Calculated properties

## PdSc2Ge2 [C2/m, monoclinic]
HSE06 results
calculated band gap Eg: 0.00 eV

## Re2P5 [P-1, triclinic]
r2SCAN shifted to the HSE06 gap results
calculated absorption onset relative to the band gap: 0.40 eV
threshold energy for direct absorption of 10 per micrometer: 1.97 eV
optical absorption coefficient for vertical transitions at a wavelength of 589 nm: 11 per μm
theoretical maximum power conversion efficiency of a 0.5 μm thick solar cell from direct absorption: 24.1 %